Simulation summary

crystal  space group  functional  net magnetic moment [μB/atom]
Lu3AuC  Pm-3m  r2SCAN  0.23
AgCl3  R-3c  PBE  0.00
Be3B12C2  R3m  r2SCAN  0.00
kyawthuite (bismuth antimonate)  -  r2SCANh  0.00
PbSe2 (lead diselenide)  I4/mcm  r2SCAN+rVV10  0.00
MgRh2H5  P4/mmm  r2SCAN  0.00
MnO (manganese(II) oxide)  P42/mnm  r2SCAN+U  0.00
VO (vanadium monoxide)  P-62m  HSE06  0.00
Hf5NiSb2  I4/mcm  r2SCAN  0.19
MnCuZn  I4mm  r2SCAN  0.00
NbMo  Cmmm  r2SCAN  0.00
FeRhO3  R-3  r2SCAN+rVV10  0.00